LDA on rescaled PBEsol geometries predicts that the step along [010] on the Al-ended (100) surface of NiAl (Pm-3m) (unreconstructed, one layer high, from the vicinal (301) surface with terraces 8.6 Å wide, lowest-energy edge termination in PBEsol at midway chemical potentials, whose least coordinated atom is Al with 8 neighbours, with 0.5 fewer Al atoms per period than the crystal and its terraces would have) (remark: such dipoles came out smaller than the few measured ones) has a step dipole moment per period (positive if it lowers the work function) of -0.165 D.
LDA on rescaled PBEsol geometries gives the B step (close-packed, with a triangular microfacet) on the N-ended (111) surface of TiN (titanium nitride) (Fm-3m) (unreconstructed single-layer step, vicinal (221) surface, terrace width 8.6 Å, second most stable edge termination in PBEsol at mid-range chemical potentials, lowest-coordinated atom N (CN 2), 0.33 excess N atoms per period relative to bulk and terraces) (remark: such dipoles came out smaller than the few measured ones) a step dipole moment per period (positive if it lowers the work function) of -0.163 D.
GGA-PBEsol predicts that the step along [0-11] (that of faces tilted towards (100)) on the (211) surface of Mo (Im-3m) (unreconstructed, one layer high, from the vicinal (12 5 5) surface with terraces 15.3 Å wide) (remark: such dipoles came out smaller than the few measured ones) has a step dipole moment per period (positive if it lowers the work function) of 0.142 D.
GGA-PBEsol gives the step along [0001] on the (10-10) surface of Ru (P63/mmc) (unreconstructed, terrace ending in a close pair of planes, one layer high, from the vicinal (2-1-10) surface with terraces 4.0 Å wide, lowest-energy edge termination in PBEsol, whose least coordinated atom is Ru with 7 neighbours) (remark: such dipoles came out smaller than the few measured ones) a step dipole moment per period (positive if it lowers the work function) of 0.198 D.